Computed values

SnSi2GeO8 in C2 was studied in PBE+D3 (remark: doubtful: it includes the strain energy of another functional's geometry), where its E_mix (ref. SnSi3O8 and SnGe3O8, both C2) equals 12.08 meV/atom.